Computed values

formula; symmetry; theory; atomic volume [Å³ per atom]
Ru4Co5Ir3; C2; r2SCAN; 12.3
Cd2HgS3; Cmc21; r2SCAN; 25.6